Task: estimate the r2SCAN result for SiSn in No. 166 (uniaxially strained by +0.5% along [0001]).
Answer: V/N 27.2 Å3/atom